Calculations on P4/nmm SrTiN2(001) on Pnma CaTiO3(010) with r2SCAN+rVV10 with HSE06 band edges yield a valence-band edge of the film above that of the substrate of 1.57 eV and a conduction-band edge of the film above that of the substrate of -0.441 eV.